At the HSE06 band edges on the r2SCAN+rVV10 line-up level, (001)-oriented polar orthorhombic ZrO2 (space group Pca2_1) between short-circuited (110)-oriented molybdenum electrodes (6 cation planes thick, bcc Mo strained to fit the film, abrupt single-domain model, polarization counted from cubic fluorite) (remark: this method missed its lab check; the film is so thin that its interfaces distort its middle) shows an electron barrier (interface that the polarization points away from) of 1.82 eV, an electron barrier (interface that the polarization points toward) of 1.71 eV, a hole barrier (interface that the polarization points away from) of 3.77 eV and a hole barrier (interface that the polarization points toward) of 3.87 eV. According to TASK on r2SCAN+rVV10 geometries, a shorted MIM structure with TiC(001) plates and a (001)-oriented P4mm BaTiO3 insulator (17 cation planes thick, ending in TiO2, rock-salt TiC strained to fit the film, abrupt single-domain model) (remark: the same calculation in HSE06 missed its lab check; the electrode is strained by up to 8.2%; carriers spilled into the film in r2SCAN+rVV10, so barriers and fields reflect a pinned band edge, not the interface) has an electron barrier (interface that the polarization points away from) of 0.79 eV, an electron barrier (interface that the polarization points toward) of -0.11 eV, a hole barrier (interface that the polarization points away from) of 1.81 eV and a hole barrier (interface that the polarization points toward) of 2.71 eV. According to PBEsol on r2SCAN+rVV10 geometries, an orthorhombic (Pca2_1) ZrO2(001) ferroelectric capacitor with Ti-terminated TiN(111) electrodes at zero bias (8 cation planes thick, rock-salt TiN strained to fit the film, abrupt single-domain model, polarization counted from cubic fluorite) (remark: the same calculation in HSE06 missed its lab check; a band edge is near the Fermi level in r2SCAN+rVV10, so carriers may spill into the film) has an electron barrier (interface that the polarization points away from) of 0.72 eV, an electron barrier (interface that the polarization points toward) of 0.24 eV, a hole barrier (interface that the polarization points away from) of 3.15 eV and a hole barrier (interface that the polarization points toward) of 3.64 eV. According to HSE06 band edges on the r2SCAN+rVV10 line-up, a shorted capacitor of polar (Pca21) ZrO2 (001) between W(110) electrodes (8 cation planes thick, bcc W strained to fit the film, abrupt single-domain model, polarization counted from cubic fluorite) (remark: this method missed its lab check) has an electron barrier (interface that the polarization points away from) of 2.07 eV, an electron barrier (interface that the polarization points toward) of 2.20 eV, a hole barrier (interface that the polarization points away from) of 3.48 eV and a hole barrier (interface that the polarization points toward) of 3.35 eV. According to r2SCAN+rVV10, an orthorhombic (Pca2_1) Hf0.5Zr0.5O2(001) ferroelectric capacitor with Zr-terminated ZrN(111) electrodes at zero bias (8 cation planes thick, ordered alloy, rock-salt ZrN strained to fit the film, abrupt single-domain model, polarization counted from cubic fluorite) (remark: the same calculation in HSE06 missed its lab check; the electrode is strained by up to 6.7%; a band edge is near the Fermi level in r2SCAN+rVV10, so carriers may spill into the film) has an electron barrier (interface that the polarization points away from) of 0.87 eV, an electron barrier (interface that the polarization points toward) of 0.17 eV, a hole barrier (interface that the polarization points away from) of 3.72 eV and a hole barrier (interface that the polarization points toward) of 4.41 eV. According to PBEsol with a finer k-mesh on r2SCAN+rVV10 geometries, (001)-oriented polar orthorhombic Hf0.5Zr0.5O2 (space group Pca2_1) between short-circuited (111)-oriented copper electrodes (8 cation planes thick, ordered alloy, fcc Cu strained to fit the film, abrupt single-domain model, polarization counted from cubic fluorite) (remark: the same calculation in HSE06 missed its lab check) has an electron barrier (interface that the polarization points away from) of 1.75 eV, an electron barrier (interface that the polarization points toward) of 2.18 eV, a hole barrier (interface that the polarization points away from) of 2.30 eV and a hole barrier (interface that the polarization points toward) of 1.88 eV. At the RPBE on r2SCAN+rVV10 geometries level, a shorted MIM capacitor with a wurtzite AlN(0001) dielectric and Pt(111) electrodes (12 cation planes thick, fcc Pt strained to fit the film, abrupt single-domain model) (remark: the same calculation in HSE06 missed its lab check; an electrode reconstructed) shows an electron barrier (interface that the polarization points away from) of 3.04 eV, an electron barrier (interface that the polarization points toward) of 2.98 eV, a hole barrier (interface that the polarization points away from) of 1.30 eV and a hole barrier (interface that the polarization points toward) of 1.36 eV. According to HSE06 band edges on the r2SCAN+rVV10 line-up, an orthorhombic (Pca2_1) Hf0.5Zr0.5O2(001) ferroelectric capacitor with N-terminated MoN(0001) electrodes at zero bias (8 cation planes thick, ordered alloy, NiAs-type MoN strained to fit the film, abrupt single-domain model, polarization counted from cubic fluorite) (remark: this method missed its lab check; the electrode is strained by up to 8.1%; an electrode reconstructed) has an electron barrier (interface that the polarization points away from) of 3.05 eV, an electron barrier (interface that the polarization points toward) of 3.40 eV, a hole barrier (interface that the polarization points away from) of 2.74 eV and a hole barrier (interface that the polarization points toward) of 2.39 eV. At the TASK on r2SCAN+rVV10 geometries level, a hexagonal wurtzite AlN(0001) slab between the Ti-terminated (111) surfaces of two TiN electrodes shorted together (16 cation planes thick, rock-salt TiN strained to fit the film, abrupt single-domain model) (remark: the same calculation in HSE06 missed its lab check; sensitive to spin) shows an electron barrier (interface that the polarization points away from) of 2.72 eV, an electron barrier (interface that the polarization points toward) of 3.26 eV, a hole barrier (interface that the polarization points away from) of 3.29 eV and a hole barrier (interface that the polarization points toward) of 2.75 eV. According to spin-polarized r2SCAN+rVV10 on geometries relaxed without spin, an orthorhombic (Pca2_1) HfO2(001) ferroelectric capacitor with O-terminated IrO2(100) electrodes at zero bias (8 cation planes thick, rutile IrO2 strained to fit the film, abrupt single-domain model, polarization counted from cubic fluorite) (remark: the same calculation in HSE06 missed its lab check; the electrode is strained by up to 5.1%; the film became distorted at an interface) has an electron barrier (interface that the polarization points away from) of 3.94 eV, an electron barrier (interface that the polarization points toward) of 2.02 eV, a hole barrier (interface that the polarization points away from) of 1.00 eV and a hole barrier (interface that the polarization points toward) of 2.92 eV. At the r2SCAN+rVV10 level, (001)-oriented polar orthorhombic HfO2 (space group Pca2_1) between short-circuited (111)-oriented palladium electrodes (8 cation planes thick, fcc Pd strained to fit the film, abrupt single-domain model, polarization counted from cubic fluorite) (remark: the same calculation in HSE06 missed its lab check; the electrode is strained by up to 5.3%; an electrode reconstructed) shows an electron barrier (interface that the polarization points away from) of 2.80 eV, an electron barrier (interface that the polarization points toward) of 3.22 eV, a hole barrier (interface that the polarization points away from) of 2.20 eV and a hole barrier (interface that the polarization points toward) of 1.78 eV. According to r2SCAN+rVV10, a tetragonal BaTiO3(001) film (space group P4mm) between two short-circuited RuO2-terminated SrRuO3(001) electrodes (17 cation planes thick, ending in BaO, cubic perovskite SrRuO3 strained to fit the film, abrupt single-domain model, with Sr in place of all the outermost cations at its top interface, polarized toward the top interface) (remark: the same calculation in HSE06 missed its lab check; sensitive to spin) has an electron barrier (interface that the polarization points away from) of 1.08 eV, an electron barrier (interface that the polarization points toward) of 0.33 eV, a hole barrier (interface that the polarization points away from) of 1.12 eV and a hole barrier (interface that the polarization points toward) of 1.87 eV. According to TASK on r2SCAN+rVV10 geometries, a shorted capacitor of polar (Pca21) Hf0.5Zr0.5O2 (001) between O-ended RuO2(100) electrodes (8 cation planes thick, ordered alloy, rutile RuO2 strained to fit the film, abrupt single-domain model, polarization counted from cubic fluorite) (remark: the same calculation in HSE06 missed its lab check; sensitive to spin; the film became distorted at an interface) has an electron barrier (interface that the polarization points away from) of 4.30 eV, an electron barrier (interface that the polarization points toward) of 2.55 eV, a hole barrier (interface that the polarization points away from) of 1.01 eV and a hole barrier (interface that the polarization points toward) of 2.77 eV. At the HSE06 band edges on the r2SCAN+rVV10 line-up level, a shorted capacitor of tetragonal (P4mm) PbZr0.5Ti0.5O3 (001) between NiO2-ended LaNiO3(001) electrodes (17 cation planes thick, ending in PbO, ordered alloy, cubic perovskite LaNiO3 strained to fit the film, abrupt single-domain model) (remark: this method missed its lab check; the electrode is strained by up to 5.1%; sensitive to spin; carriers spilled into the film in r2SCAN+rVV10, so barriers and fields reflect a pinned band edge, not the interface) shows an electron barrier (interface that the polarization points away from) of 3.37 eV, an electron barrier (interface that the polarization points toward) of 1.93 eV, a hole barrier (interface that the polarization points away from) of 0.18 eV and a hole barrier (interface that the polarization points toward) of 1.62 eV. According to PBEsol on r2SCAN+rVV10 geometries, a shorted MIM capacitor with a wurtzite AlN(0001) dielectric and Mo(110) electrodes (8 cation planes thick, bcc Mo strained to fit the film, abrupt single-domain model) (remark: the same calculation in HSE06 missed its lab check) has an electron barrier (interface that the polarization points away from) of 1.85 eV, an electron barrier (interface that the polarization points toward) of 2.44 eV, a hole barrier (interface that the polarization points away from) of 2.39 eV and a hole barrier (interface that the polarization points toward) of 1.79 eV. At the r2SCAN+rVV10 level, (001)-oriented polar orthorhombic Hf0.5Zr0.5O2 (space group Pca2_1) between short-circuited (110)-oriented molybdenum electrodes (8 cation planes thick, ordered alloy, bcc Mo strained to fit the film, abrupt single-domain model, polarization counted from cubic fluorite, with 1/2 O added and 1/2 H added for each outermost cation at its top interface, polarized toward the top interface) (remark: the same calculation in HSE06 missed its lab check) shows an electron barrier (interface that the polarization points away from) of 1.61 eV, an electron barrier (interface that the polarization points toward) of 1.48 eV, a hole barrier (interface that the polarization points away from) of 3.00 eV and a hole barrier (interface that the polarization points toward) of 3.13 eV. According to RPBE on r2SCAN+rVV10 geometries, (001)-oriented polar orthorhombic Hf0.5Zr0.5O2 (space group Pca2_1) between short-circuited (110)-oriented tungsten electrodes (8 cation planes thick, ordered alloy, bcc W strained to fit the film, abrupt single-domain model, polarization counted from cubic fluorite, with 1/6 O added for each outermost cation at its top interface, polarized toward the top interface) (remark: the same calculation in HSE06 missed its lab check) has an electron barrier (interface that the polarization points away from) of 1.43 eV, an electron barrier (interface that the polarization points toward) of 1.67 eV, a hole barrier (interface that the polarization points away from) of 2.73 eV and a hole barrier (interface that the polarization points toward) of 2.49 eV. According to TASK on r2SCAN+rVV10 geometries, a shorted MIM capacitor with a wurtzite Al0.67Sc0.33N(0001) dielectric and Nb(110) electrodes (8 cation planes thick, ordered alloy with zigzag chains of the rarer cation, bcc Nb strained to fit the film, abrupt single-domain model) (remark: the same calculation in HSE06 missed its lab check; the electrode is strained by up to 5.1%) has an electron barrier (interface that the polarization points away from) of 1.04 eV, an electron barrier (interface that the polarization points toward) of 1.17 eV, a hole barrier (interface that the polarization points away from) of 2.91 eV and a hole barrier (interface that the polarization points toward) of 2.77 eV. According to r2SCAN+rVV10, a shorted capacitor of tetragonal (P4mm) PbTiO3 (001) between RuO2-ended SrRuO3(001) electrodes (17 cation planes thick, ending in PbO, cubic perovskite SrRuO3 strained to fit the film, abrupt single-domain model, with Ba in place of all the outermost cations at its top interface, polarized away from the top interface) (remark: the same calculation in HSE06 missed its lab check; sensitive to spin; a band edge is near the Fermi level in r2SCAN+rVV10, so carriers may spill into the film) has an electron barrier (interface that the polarization points away from) of 1.63 eV, an electron barrier (interface that the polarization points toward) of 0.14 eV, a hole barrier (interface that the polarization points away from) of 0.34 eV and a hole barrier (interface that the polarization points toward) of 1.83 eV. At the HSE06 band edges on the r2SCAN+rVV10 line-up level, a shorted MIM capacitor with a wurtzite Al0.67Sc0.33N(0001) dielectric and Al(111) electrodes (8 cation planes thick, ordered alloy with zigzag chains of the rarer cation, fcc Al strained to fit the film, abrupt single-domain model, with 1/3 N removed for each outermost cation at its top interface, polarized toward the top interface) (remark: this method missed its lab check; an electrode reconstructed) shows an electron barrier (interface that the polarization points away from) of 1.20 eV, an electron barrier (interface that the polarization points toward) of 0.87 eV, a hole barrier (interface that the polarization points away from) of 2.93 eV and a hole barrier (interface that the polarization points toward) of 3.27 eV. At the HSE06 band edges on the r2SCAN+rVV10 line-up level, a shorted MIM capacitor with a wurtzite GaN(0001) dielectric and Cr(110) electrodes (8 cation planes thick, bcc Cr strained to fit the film, single domain) (remark: this method missed its lab check; an interface reacted; sensitive to spin; carriers spilled into the film in r2SCAN+rVV10, so barriers and fields reflect a pinned band edge, not the interface; in GaN, electron barriers came out too high and hole barriers too low) shows an electron barrier (interface that the polarization points away from) of 0.28 eV, an electron barrier (interface that the polarization points toward) of 1.81 eV, a hole barrier (interface that the polarization points away from) of 2.95 eV and a hole barrier (interface that the polarization points toward) of 1.42 eV. According to TASK on r2SCAN+rVV10 geometries, a shorted capacitor of wurtzite Al0.75Y0.25N (0001) between N-ended TaN(111) electrodes (8 cation planes thick, ordered alloy with zigzag chains of the rarer cation, rock-salt TaN strained to fit the film, abrupt single-domain model) (remark: the same calculation in HSE06 missed its lab check; the electrode is strained by up to 7.8%; an electrode reconstructed) has an electron barrier (interface that the polarization points away from) of 1.64 eV, an electron barrier (interface that the polarization points toward) of 2.02 eV, a hole barrier (interface that the polarization points away from) of 2.63 eV and a hole barrier (interface that the polarization points toward) of 2.24 eV. According to r2SCAN+rVV10, a shorted capacitor of wurtzite GaN (0001) between Re(0001) electrodes (8 cation planes thick, hcp Re strained to fit the film, abrupt single-domain model) (remark: the same calculation in HSE06 missed its lab check; in GaN, electron barriers came out too high and hole barriers too low) has an electron barrier (interface that the polarization points away from) of 0.32 eV, an electron barrier (interface that the polarization points toward) of 1.24 eV, a hole barrier (interface that the polarization points away from) of 1.98 eV and a hole barrier (interface that the polarization points toward) of 1.06 eV. According to RPBE on r2SCAN+rVV10 geometries, a shorted PbTiO3-based FeCAP (P4mm phase, (001) orientation) with Pt(001) electrodes (17 cation planes thick, ending in PbO, fcc Pt strained to fit the film, abrupt single-domain model) (remark: the same calculation in HSE06 missed its lab check) has an electron barrier (interface that the polarization points away from) of 1.14 eV, an electron barrier (interface that the polarization points toward) of 0.74 eV, a hole barrier (interface that the polarization points away from) of 0.64 eV and a hole barrier (interface that the polarization points toward) of 1.04 eV. According to LDA on r2SCAN+rVV10 geometries, a shorted MIM capacitor with a wurtzite GaN(0001) dielectric and Pt(111) electrodes (8 cation planes thick, fcc Pt strained to fit the film, abrupt single-domain model) (remark: the same calculation in HSE06 missed its lab check; in GaN, electron barriers came out too high and hole barriers too low) has an electron barrier (interface that the polarization points away from) of 1.21 eV, an electron barrier (interface that the polarization points toward) of 1.27 eV, a hole barrier (interface that the polarization points away from) of 0.76 eV and a hole barrier (interface that the polarization points toward) of 0.70 eV. According to LDA on r2SCAN+rVV10 geometries, an orthorhombic (Pca2_1) Hf0.5Zr0.5O2(001) ferroelectric capacitor with Ti-terminated TiN(111) electrodes at zero bias (8 cation planes thick, ordered alloy, rock-salt TiN strained to fit the film, abrupt single-domain model, polarization counted from cubic fluorite) (remark: the same calculation in HSE06 missed its lab check; the film became distorted at an interface) has an electron barrier (interface that the polarization points away from) of 0.68 eV, an electron barrier (interface that the polarization points toward) of 0.42 eV, a hole barrier (interface that the polarization points away from) of 3.28 eV and a hole barrier (interface that the polarization points toward) of 3.54 eV. According to LDA on r2SCAN+rVV10 geometries, a short-circuited NbN(110)/wurtzite AlN(0001)/NbN(110) capacitor (8 cation planes thick, rock-salt NbN strained to fit the film, abrupt single-domain model) (remark: the same calculation in HSE06 missed its lab check) has an electron barrier (interface that the polarization points away from) of 2.63 eV, an electron barrier (interface that the polarization points toward) of 1.97 eV, a hole barrier (interface that the polarization points away from) of 1.67 eV and a hole barrier (interface that the polarization points toward) of 2.33 eV. At the HSE06 band edges on the r2SCAN+rVV10 line-up level, a short-circuited VN(001)/wurtzite AlN(0001)/VN(001) capacitor (8 cation planes thick, rock-salt VN strained to fit the film, abrupt single-domain model) (remark: this method missed its lab check; the electrode is strained by up to 7.3%; an electrode reconstructed; sensitive to spin) shows an electron barrier (interface that the polarization points away from) of 2.09 eV, an electron barrier (interface that the polarization points toward) of 2.21 eV, a hole barrier (interface that the polarization points away from) of 3.58 eV and a hole barrier (interface that the polarization points toward) of 3.47 eV. At the RPBE on r2SCAN+rVV10 geometries level, a tetragonal BaTiO3(001) film (space group P4mm) between two short-circuited LaO-terminated LaNiO3(001) electrodes (17 cation planes thick, ending in TiO2, cubic perovskite LaNiO3 strained to fit the film, abrupt single-domain model) (remark: the same calculation in HSE06 missed its lab check; carriers spilled into the film in r2SCAN+rVV10, so barriers and fields reflect a pinned band edge, not the interface) shows an electron barrier (interface that the polarization points away from) of 0.46 eV, an electron barrier (interface that the polarization points toward) of -0.36 eV, a hole barrier (interface that the polarization points away from) of 1.42 eV and a hole barrier (interface that the polarization points toward) of 2.24 eV. At the LDA on r2SCAN+rVV10 geometries level, an orthorhombic (Pca2_1) HfO2(001) ferroelectric capacitor with Ti-terminated TiN(111) electrodes at zero bias (8 cation planes thick, rock-salt TiN strained to fit the film, abrupt single-domain model, polarization counted from cubic fluorite) (remark: the same calculation in HSE06 missed its lab check) shows an electron barrier (interface that the polarization points away from) of 0.95 eV, an electron barrier (interface that the polarization points toward) of 0.96 eV, a hole barrier (interface that the polarization points away from) of 3.36 eV and a hole barrier (interface that the polarization points toward) of 3.35 eV. At the LDA on r2SCAN+rVV10 geometries level, a shorted BaTiO3-based FeCAP (P4mm phase, (001) orientation) with Au(001) electrodes (17 cation planes thick, ending in TiO2, fcc Au strained to fit the film, abrupt single-domain model) (remark: the same calculation in HSE06 missed its lab check; sensitive to the k-mesh; carriers spilled into the film in r2SCAN+rVV10, so barriers and fields reflect a pinned band edge, not the interface) shows an electron barrier (interface that the polarization points away from) of -0.13 eV, an electron barrier (interface that the polarization points toward) of -0.27 eV, a hole barrier (interface that the polarization points away from) of 1.88 eV and a hole barrier (interface that the polarization points toward) of 2.02 eV. At the PBEsol with a finer k-mesh on r2SCAN+rVV10 geometries level, (111)-oriented polar orthorhombic Hf0.5Zr0.5O2 (space group Pca2_1) between short-circuited (0001)-oriented ruthenium electrodes (6 cation planes thick, ordered alloy, hcp Ru strained to fit the film, abrupt single-domain model, polarization counted from cubic fluorite) (remark: the same calculation in HSE06 missed its lab check) shows an electron barrier (interface that the polarization points away from) of 1.55 eV, an electron barrier (interface that the polarization points toward) of 1.73 eV, a hole barrier (interface that the polarization points away from) of 2.46 eV and a hole barrier (interface that the polarization points toward) of 2.28 eV.